First-principles data

compound	space group	system	theory	remark	result
amorphous InGaZnO4 cooled from the melt at 270 K/ps	-	In atom (with a share of the trapped electrons; neighbours O at 2.07, 2.07 and 2.14 Å; nearest metal In at 2.66 Å; 2.84 Å from the defect) at an O vacancy holding one H (charge -1; as H on metal; the missing O was bonded to 1 In, 1 Ga and 1 Zn; nearest metals Zn at 1.5 Å, Ga at 2.0 Å, In at 2.8 Å, In at 3.2 Å and Ga at 3.3 Å)	LAK on r2SCAN geometries	such values missed their lab check, which had only other elements; a learned potential made the glass; it may ionize in a larger cell; metals trap two of the electrons, and in HSE06 such forms are almost never as stable as charge +1	indium-115 quadrupolar coupling C_Q 271 MHz; EFG asymmetry parameter η 0.44
monoclinic ZrO2	P2_1/c	H hopping between interstitial positions, path: the lowest for long-range travel within one plane, charge +1	DFT (PBEsol)	not checked against measurements	migration barrier 0.46 eV
aqueous conversion of [Al(C3H3O4)(H2O)4]²⁺ (octahedral, singlet, ligand bound by 2 carboxyl O, protonated at carboxyl O) to [Al(C3H3O4)(H2O)5]²⁺ (octahedral, singlet, ligand bound by 1 carboxyl O, protonated at carboxyl O)	-	balanced by liquid water; ligand, in any protonation state: malonate	ωB97M-V/SMD//B3LYP-D4 with 12 explicit outer waters and a learned potential's vibrations	not checked against measurements; unsure by about 10 kJ/mol	standard Gibbs free energy change at 25 °C 19.0 kJ mol⁻¹
bare NiSi(010), in the setting Pnma, whose b is the shortest axis	-	Si atom (in C3H9Si; bonded to 3 C, and to Si of the surface) of reacted SiMe3Cl (split into C3H9Si (on Si) and Cl (on Si)), coverage 0.89 per nm²	RPBE ΔSCF on r2SCAN+rVV10 geometries	its lab check passed, but had no case like this; the thin slab distorts; the surface is metastable, as it has a lower form; other products may be lower	EB(Si 2p3/2) (EF = 0, calibrated to one experimental line) 99.47 eV; ΔEB(Si 2p3/2) relative to the substrate line -0.20 eV
aqueous cleavage of the Si-N bond of Si(NH2)3-NH2 (a cluster model of silicon nitride) by H2O2 (keeping its O-O bond)	-	microsolvated by 3 extra waters, 1 mol/L etchant, associative route	LC-ωPBE-D3(BJ)/SMD//B3LYP-D4	this method missed its lab check	Gibbs free energy of the reactant complex relative to the separated reactants at 25 °C 5.8 kJ mol⁻¹; ΔG_TS1 relative to the sum of the isolated reactants (Si–O bond making, T = 25 °C) 50.7 kJ mol⁻¹; free energy of the adduct intermediate relative to the isolated reactants at 25 °C -8.0 kJ mol⁻¹; Gibbs free energy change ΔG on going from the separated reactants to the second TS (Si–N scission) at 25 °C 10.8 kJ mol⁻¹; ΔG(separated reactants → product complex) at 25 °C -55.7 kJ mol⁻¹
a free-standing (11-20) film of 10 cation layers cut from wurtzite (P63mc) AlN	-	with 1 H2O taken up on each face per 27 Å² cell	r2SCAN on r2SCAN+rVV10 geometries	the same calculation in r2SCAN+rVV10 missed its lab check	γ_surf (mean of both faces, relative to the crystal and free H2O at 0 K) 0.77 J m-2; ΔE per adsorbed H2O with respect to the clean film (negative when adsorption is favored) -2.954 eV
bare Cu(111)	-	reaction [C5H7O2]* + Ta(NMe2)5 → NMe2* + [C5H7O2]Ta(NMe2)4* (Ta(NMe2)5 = pentakis(dimethylamido)tantalum) at a full inhibitor layer of acetylacetone (enol) (bound by Hacac → C5H7O2* + ½ H2; 2.7 per nm²), less one molecule per cell,, 1.48 nm² cell	r2SCAN+rVV10	not checked against measurements; from a constrained structure, not a true saddle	apparent barrier (transition state vs. separated reactants) -0.10 eV; transition-state energy relative to the adsorbed state 0.94 eV
cubic Al3Sc	Pm-3m	Fe atom occupying a Sc lattice site	RPBE	not checked against measurements	relative formation energy of Fe (most stable site = 0) under extreme Al-rich conditions, at which a native defect forms at no energy cost 0.00 eV; relative formation energy of Fe (most stable site = 0) under extreme Sc-rich conditions, at which a native defect forms at no energy cost 2.50 eV; formation energy above that of the most favorable Fe site, for chemical potentials at the middle of their allowed range 1.01 eV
clean Ge(100)-p(2×2) with buckled dimers	-	Ge2H6 adsorbed, surface cell area 1.28 nm²	r2SCAN+rVV10	-	molecular E_ads, negative for exothermic adsorption -0.61 eV
aqueous-phase oxidation by peroxyacetic acid of the Si-Si bond in silicon modeled as a SiH2(OH)-Si(SiH3)3 cluster	-	multistep oxidation in 1 M etchant with 3 extra explicit solvent waters	B3LYP-D4/C-PCM	this method missed its lab check	Gibbs free energy increase at 25 °C between the two points that define the ωB97M-V barrier 72.0 kJ mol⁻¹
I atom adsorbed on the Rh(111) surface	-	-	detailed balance with unit sticking on RPBE//rev-vdW-DF2	the same calculation in rev-vdW-DF2 missed its lab check on binding energies	base-10 logarithm of the desorption rate constant in s⁻¹ at 200 °C -13.5; base-10 logarithm of the desorption rate constant in s⁻¹ at 300 °C -8.7; base-10 logarithm of the desorption rate constant in s⁻¹ at 400 °C -5.3
amorphous InGaO_x (In/Ga = 2/1)	-	O atom (bonded to 2 In and 2 Ga; 2.58 Å from the defect) at interstitial H (charge -1; as a hydroxyl; nearest metals Ga at 2.4 Å, In at 2.4 Å, Ga at 2.4 Å, In at 2.7 Å and Ga at 2.7 Å)	LAK on r2SCAN geometries	such values missed their lab check; a learned potential made the glass; the structure isn't a minimum in HSE06; metals trap two of the electrons, and in HSE06 such forms are almost never as stable as charge +1	¹⁷O NMR quadrupolar coupling parameter C_Q -3.21 MHz